Computed values

In-O bond breaking by HCl(aq) in In2O3 modeled as an InF2(H2O)-OIn(OH)2(H2O) cluster, 3 additional explicit water molecules, 1 M preassociated etchant, incoming ligand binds to the metal first | PBE0-D3(BJ)/SMD//B3LYP-D4 (remark: this method missed its lab check; includes the metal's uptake of water; the metal may hold too few waters; forms with a further bridge, which can be much lower, were left out) | activation free energy from the separated reactants to the first transition state (In–Cl bond formation) at 25 °C: -63.8 kJ/mol | ΔG of the intermediate vs. separated reactants (bond intact, new ligand other than H2O on the metal, 25 °C): -108.0 kJ/mol | Gibbs free energy of TS2 (In–O bond cleavage) relative to the separated reactants at 25 °C: -76.4 kJ/mol | relative free energy of the product complex (PC) at 25 °C, with the sum of the isolated reactants set to zero: -90.3 kJ/mol
amorphous mixed oxide of indium, gallium and zinc in the atomic proportions 2:1:2, In atom (bonded to 5 O; to 6 O without the defect; 2.62 Å from the defect) at an O vacancy (charge 0; the missing O was bonded to 3 In and 1 Zn; nearest metals In at 1.7 Å, Zn at 1.8 Å, In at 2.1 Å, In at 2.6 Å and Zn at 3.5 Å) | DFT (r2SCAN) (remark: not checked against measurements; a learned potential made the glass; with the core hole its sign may differ) | In 1s binding energy shift in the initial-state approximation, relative to the In mean in the pristine film: 0.32 eV | In 1s binding energy shift in the initial-state approximation, relative to the same atom without the defect: 0.04 eV
amorphous mixed oxide of indium, gallium and zinc in the atomic proportions 5:1:6, O atom (neighbours Zn at 1.99 Å (which has 4 O), Zn at 1.99 Å (3 O), Zn at 2.01 Å (4 O), In at 2.29 Å (6 O); 2.37 Å from the defect) at an O vacancy holding two H (charge 0; as two H on metals; the missing O was bonded to 4 Zn; nearest metals Zn at 1.9 Å, Zn at 1.9 Å, Zn at 1.9 Å, Zn at 2.2 Å and Ga at 3.5 Å) | DFT (r2SCAN) (remark: such values missed their lab check; a learned potential made the glass) | ¹⁷O NMR quadrupolar coupling parameter C_Q: -2.10 MHz | asymmetry parameter η of the electric field gradient tensor: 0.44
F⁻/NH4⁺ etching of the Si-H bond of the SiH(GeH3)2-H cluster (model for SiGe) in water, associative mechanism, 3 additional explicit waters, preformed etchant complex at 1 mol/L | LC-ωPBE-D3(BJ)/SMD//B3LYP-D4 (remark: this method missed its lab check) | ΔG‡(25 °C, largest rise from reactants or any earlier minimum): 103.4 kJ/mol | common logarithm of the transition-state theory (TST) rate per bond per second with 1 molar pre-associated etchant at 25 °C: -5.3
the reaction SiH2Cl2* → SiHCl2* + H* on Co/Si-terminated CoSi(100) precovered with 13.7 Si per nm², 1.17 nm² cell | RPBE//rev-vdW-DF2 (remark: it binds differently on the clean surface) | TS energy shift, covered minus clean surface, gas-referenced: 1.22 eV
a bilayer of MoSSe (Se-Mo-S from the bottom) on MoSSe (S-Mo-Se from the bottom) in AbA BcB stacking, under a vertical pressure of 4 GPa, sites lettered from the bottom, anions in capitals | HSE06-D3(BJ) on r2SCAN+rVV10 geometries (remark: not checked against measurements) | change in electrostatic potential from the bottom vacuum to the top vacuum: -76.4 mV
MoP [#187], vacancy-assisted Ge migration, substituting for P, as a complex with a vacant P site | PBEsol on r2SCAN geometries (remark: not checked against measurements; activation energies built on it missed their lab check) | migration energy in the (001) plane: 1.89 eV | upper limit on the migration energy for diffusion in all three dimensions: 4.37 eV | highest transition-state energy among the impurity hops, referenced to the ground-state impurity–vacancy complex: 1.80 eV
non-polar orthorhombic (Pbcn) HfO2 with Mg on 3.12% of the cation sites and Mo on 3.12% of the cation sites, stress-free, one quasi-random Hf30MgMoO64 cell | r2SCAN+rVV10 (remark: not checked against measurements) | total energy difference with respect to the polar Pca2_1 polymorph: 49.2 meV per formula unit